At the HSE06 level, the (11-20) surface of In2Al2BAs5 (R3m) (6.0 Å film) shows a calculated band gap of 0.66 eV.

At the HSE06 level, a (100)-oriented film of scandium nickel carbide (ScNiC2) (about 8 Å thick, with Fe for the outermost Ni) shows a calculated band gap of 0.00 eV.

According to HSE06, As1 Ba1 O8 P1 Se1 (Cm) has a calculated band gap of 3.80 eV.

According to HSEsol, the (10-10) face of Cd1 S2 Se1 Zn2 (P63mc) (6.8 Å film) has a calculated band gap of 2.74 eV.

At the r2SCAN+SOC level, the (11-20) face of tantalum niobium indium carbide (TaNbInC) (P-6m2) (6.3 Å film) shows a calculated band gap of 0.00 eV.

At the HSE06 level, Cl4 Ga1 O1 Ta1 (C2) shows a calculated band gap of 2.67 eV.

According to PBEsol, Cu2ZnGa2Se3S2 (Cm) has a calculated band gap of 0.27 eV.

At the HSE06 level, the (110) surface of Y5RhPd4 (P4/mmm) (9.8 Å film) shows a calculated band gap of 0.00 eV.